Calculated properties

We ran HSE06+SOC on free carriers (electrons) in Ga4SrO7 (C2/c, monoclinic) and found that its Seebeck coefficient at 900 K (doping 1e+18 per cm³) is -511 μV/K, its Seebeck coefficient at 900 K (doping 1e+19 per cm³) is -315 μV/K and its Seebeck coefficient at 900 K (doping 1e+20 per cm³) is -138 μV/K.